First-principles data

Mn2Zr3Mg (space group #123) / r2SCAN / formation enthalpy: 0.0 eV per atom
ordered Hf0.5Ti0.5IrCuGa (space group #115) / r2SCAN / formation enthalpy: -0.6 eV per atom
In6Ni (space group #123) / r2SCAN / formation enthalpy: 0.0 eV per atom
K2NaLiTe2 (space group Ibam) / r²SCAN+rVV10 / formation enthalpy: -1.2 eV per atom
In3MgSr4 (space group #166) / r2SCAN / formation enthalpy: -0.4 eV per atom
Al5FeY (space group #123) / r2SCAN / formation enthalpy: -0.4 eV per atom
Pt5ZrSb (space group #123) / r2SCAN / formation enthalpy: -0.8 eV per atom
AlNSBr3 (space group #14) / r²SCAN+rVV10 / formation enthalpy: -0.7 eV per atom